First-principles data

[RPBE//rev-vdW-DF2] CHOH adsorbed on the Ru(0001) surface with 1.9 preadsorbed Cp ligands per nm², supercell area of 1.59 nm² (remark: the same calculation in rev-vdW-DF2 missed its lab check on clean surfaces; an adsorbed state may be short-lived; the clean surface's cell may differ in width): adsorption energy penalty vs. the clean surface (positive = weaker binding) = 0.17 eV